compound, space group, case, theory, remark, result
orthorhombic MnCoZn4, Immm, cell parameters taken from MnRuZn4, MACE-MPA-0 (machine-learned potential), -, shear modulus (Hill average) 45.51 GPa; Young's modulus (Hill average) 116.5 GPa; Poisson's ratio (Hill average) 0.280; longitudinal speed of sound in a polycrystal 4.485 km/s; transverse speed of sound in a polycrystal 2.479 km/s; elastic Debye temperature 340.9 K
rhombohedral Zr4N3, R3m, -, MACE-MPA-0 (machine-learned potential), -, shear modulus (Hill average) 70.80 GPa; Young's modulus (Hill average) 188.0 GPa; elastic constant C11 329.8 GPa; elastic constant C12 106.6 GPa; elastic constant C13 113.4 GPa; elastic constant C33 309.1 GPa
Ni8FeCo, Cmmm, -, MACE-MPA-0 (machine-learned potential), -, shear modulus (Hill average) 93.95 GPa; Young's modulus (Hill average) 244.5 GPa; Poisson's ratio (Hill average) 0.301; longitudinal speed of sound in a polycrystal 6.129 km/s; transverse speed of sound in a polycrystal 3.268 km/s; elastic Debye temperature 488.3 K
trigonal TiSi3VC5, P3m1, -, MACE-MPA-0 (machine-learned potential), -, shear modulus (Hill average) 79.13 GPa; Young's modulus (Hill average) 206.3 GPa; elastic constant C11 313.6 GPa; elastic constant C12 120.5 GPa; elastic constant C13 97.43 GPa; elastic constant C33 317.1 GPa
tetragonal Sr2PtAuIn12, I4/mmm, -, PET-OMAD-S (machine-learned potential), -, shear modulus (Hill average) 15.97 GPa; Young's modulus (Hill average) 43.29 GPa; elastic constant C11 69.97 GPa; elastic constant C12 35.25 GPa; elastic constant C13 41.66 GPa; elastic constant C33 70.96 GPa
orthorhombic indium oxide bromide, Pmmn, -, PET-OMAD-S+D3(BJ) (machine-learned potential), -, shear modulus (Hill average) 23.91 GPa; Young's modulus (Hill average) 60.29 GPa; Poisson's ratio (Hill average) 0.261
P2-sodium cobalt oxide, -, -, AM05, -, shear modulus (Hill average) 87.70 GPa; Young's modulus (Hill average) 220.5 GPa; elastic constant C11 310.7 GPa; elastic constant C12 95.54 GPa; elastic constant C13 76.59 GPa
monoclinic Li5AsO5, C2/m, -, MACE-MPA-0 (machine-learned potential), -, shear modulus (Hill average) 73.61 GPa; Young's modulus (Hill average) 175.4 GPa; Poisson's ratio (Hill average) 0.191; longitudinal speed of sound in a polycrystal 7.888 km/s; transverse speed of sound in a polycrystal 4.874 km/s; elastic Debye temperature 762.8 K
tetragonal Sc2PtAl4Sn2, I4/mmm, -, SevenNet-0 (machine-learned potential), -, shear modulus (Hill average) 15.67 GPa; Young's modulus (Hill average) 44.09 GPa; elastic constant C11 109.9 GPa; elastic constant C12 56.54 GPa; elastic constant C13 62.20 GPa; elastic constant C33 128.1 GPa
monoclinic ordered AgInS1.5Te0.5, C2, -, r2SCAN, -, shear modulus (Hill average) 14.67 GPa; Young's modulus (Hill average) 40.26 GPa; Poisson's ratio (Hill average) 0.372; longitudinal speed of sound in a polycrystal 3.719 km/s; transverse speed of sound in a polycrystal 1.678 km/s
tetragonal SrLiZnAs2, I-4m2, -, PET-MAD-S 1.6 (machine-learned potential), -, shear modulus (Hill average) 28.91 GPa; Young's modulus (Hill average) 73.15 GPa; elastic constant C11 117.8 GPa; elastic constant C12 12.11 GPa; elastic constant C13 33.30 GPa; elastic constant C33 76.88 GPa
tetragonal FeRh2Al3, P4/mmm, -, PBEsol, -, shear modulus (Hill average) 122.9 GPa; Young's modulus (Hill average) 308.1 GPa; elastic constant C11 356.5 GPa; elastic constant C12 131.5 GPa; elastic constant C13 134.4 GPa; elastic constant C33 358.2 GPa
rhombohedral As4Te2S, R-3m, -, r2SCAN+D3(BJ), -, shear modulus (Hill average) 23.99 GPa; Young's modulus (Hill average) 58.91 GPa; elastic constant C11 118.2 GPa; elastic constant C12 29.84 GPa; elastic constant C13 25.19 GPa; elastic constant C33 25.24 GPa
Ta2Ru4CuNi, P4/mmm, -, SevenNet-0 (machine-learned potential), -, shear modulus (Hill average) 40.02 GPa; Young's modulus (Hill average) 113.8 GPa; elastic constant C11 283.2 GPa; elastic constant C12 213.9 GPa; elastic constant C13 227.9 GPa; elastic constant C33 301.9 GPa
cubic Ca8Rh, Fm-3m, -, r2SCAN, -, shear modulus (Hill average) 8.46 GPa; Young's modulus (Hill average) 22.12 GPa; elastic constant C11 25.61 GPa; elastic constant C12 15.87 GPa; elastic constant C44 12.24 GPa; Poisson's ratio (Hill average) 0.307
orthorhombic Co4Al3Ni, Immm, -, EAM (force field), -, shear modulus (Hill average) 38.67 GPa; Young's modulus (Hill average) 106.3 GPa; Poisson's ratio (Hill average) 0.375; longitudinal speed of sound in a polycrystal 5.594 km/s; transverse speed of sound in a polycrystal 2.500 km/s; elastic Debye temperature 360.9 K
tetragonal ZrNi2As2, I4/mmm, -, PET-OMat-S (machine-learned potential), -, shear modulus (Hill average) 20.26 GPa; Young's modulus (Hill average) 58.00 GPa; elastic constant C11 211.5 GPa; elastic constant C12 95.12 GPa; elastic constant C13 123.9 GPa; elastic constant C33 165.1 GPa
monoclinic barium diazide, P2_1/m, -, PBEsol, -, shear modulus (Hill average) 12.71 GPa; Young's modulus (Hill average) 34.38 GPa; Poisson's ratio (Hill average) 0.353; longitudinal speed of sound in a polycrystal 4.096 km/s; transverse speed of sound in a polycrystal 1.954 km/s
trigonal PbMn2F6, P-31m, -, PBEsol, -, shear modulus (Hill average) 20.34 GPa; Young's modulus (Hill average) 55.46 GPa; elastic constant C11 102.3 GPa; elastic constant C12 64.07 GPa; elastic constant C13 57.13 GPa; elastic constant C33 68.35 GPa
FrRbK2Cl4, P2/m, -, PET-MAD-S 1.6 (machine-learned potential), -, shear modulus (Hill average) 9.38 GPa; Young's modulus (Hill average) 23.64 GPa; Poisson's ratio (Hill average) 0.261; longitudinal speed of sound in a polycrystal 3.091 km/s; transverse speed of sound in a polycrystal 1.759 km/s; elastic Debye temperature 176.0 K
orthorhombic LiH2OCl, Pmma, -, LDA, -, shear modulus (Hill average) 18.61 GPa; Young's modulus (Hill average) 48.05 GPa; Poisson's ratio (Hill average) 0.291; longitudinal speed of sound in a polycrystal 5.647 km/s; transverse speed of sound in a polycrystal 3.067 km/s
orthorhombic CrCo2, Pnma, -, MACE-MPA-0 (machine-learned potential), -, shear modulus (Hill average) 109.5 GPa; Young's modulus (Hill average) 285.2 GPa; Poisson's ratio (Hill average) 0.302; longitudinal speed of sound in a polycrystal 6.615 km/s; transverse speed of sound in a polycrystal 3.525 km/s; elastic Debye temperature 532.6 K
tetragonal NaIn3Sb2Te2, P-4m2, -, PBEsol, -, shear modulus (Hill average) 8.63 GPa; Young's modulus (Hill average) 23.67 GPa; elastic constant C11 55.77 GPa; elastic constant C12 13.89 GPa; elastic constant C13 23.21 GPa; elastic constant C33 42.53 GPa
CdHgSTe, P3m1, -, LDA, -, shear modulus (Hill average) 14.36 GPa; Young's modulus (Hill average) 39.45 GPa; elastic constant C11 72.11 GPa; elastic constant C12 43.88 GPa; elastic constant C13 37.47 GPa; elastic constant C33 86.58 GPa
tetragonal Ti3Au5, P4/mmm, -, PET-OMat-S (machine-learned potential), -, shear modulus (Hill average) 30.33 GPa; Young's modulus (Hill average) 85.02 GPa; elastic constant C11 153.3 GPa; elastic constant C12 149.4 GPa; elastic constant C13 120.8 GPa; elastic constant C33 209.2 GPa
rhombohedral InGa2BP4, R3m, -, PET-OMat-S (machine-learned potential), -, shear modulus (Hill average) 43.73 GPa; Young's modulus (Hill average) 110.6 GPa; elastic constant C11 128.6 GPa; elastic constant C12 46.79 GPa; elastic constant C13 43.82 GPa; elastic constant C33 187.2 GPa
Co2Cu4Al, C2/m, -, EAM (force field), doubtful: it relaxed to a cell whose proportions differ from the given one's by over 8%, shear modulus (Hill average) 32.60 GPa; Young's modulus (Hill average) 87.73 GPa; Poisson's ratio (Hill average) 0.345; longitudinal speed of sound in a polycrystal 4.231 km/s; transverse speed of sound in a polycrystal 2.056 km/s; elastic Debye temperature 298.2 K
tetragonal MnNi5Al4, P4/mmm, -, MACE-MPA-0 (machine-learned potential), -, shear modulus (Hill average) 62.84 GPa; Young's modulus (Hill average) 166.8 GPa; elastic constant C11 193.2 GPa; elastic constant C12 150.3 GPa; elastic constant C13 141.6 GPa; elastic constant C33 196.4 GPa
CrMn2Cu, Fm-3m, -, PBEsol, doubtful: the cell is unstable against strain in DFT, shear modulus (Hill average) 51.14 GPa; Young's modulus (Hill average) 139.3 GPa; elastic constant C11 189.9 GPa; elastic constant C12 158.0 GPa; elastic constant C44 105.6 GPa; Poisson's ratio (Hill average) 0.362
RbIF6, R-3m, -, PET-MAD-S 1.6 (machine-learned potential), -, shear modulus (Hill average) 9.94 GPa; Young's modulus (Hill average) 25.09 GPa; elastic constant C11 39.72 GPa; elastic constant C12 13.56 GPa; elastic constant C13 4.88 GPa; elastic constant C33 33.85 GPa
cubic Mn4FeRu3Ni4In4, P-43m, -, MACE-MPA-0 (machine-learned potential), -, shear modulus (Hill average) 43.52 GPa; Young's modulus (Hill average) 118.2 GPa; elastic constant C11 161.7 GPa; elastic constant C12 126.5 GPa; elastic constant C44 78.50 GPa; Poisson's ratio (Hill average) 0.357
cubic Sc2RuAu, Fm-3m, -, PET-MAD-S 1.6 (machine-learned potential), -, shear modulus (Hill average) 37.35 GPa; Young's modulus (Hill average) 102.5 GPa; elastic constant C11 162.3 GPa; elastic constant C12 119.8 GPa; elastic constant C44 54.46 GPa; Poisson's ratio (Hill average) 0.372